Computed values

Crystal & Symmetry & Case & Method & Density of states within about 0.4 eV of the Fermi energy [states/eV per atom] \\
\hline
SrCaNiZn & R3m, no. 160 & neutral Ca$_{\mathrm{Zn}}$ center, 28-atom host supercell & HISS & 0.522 \\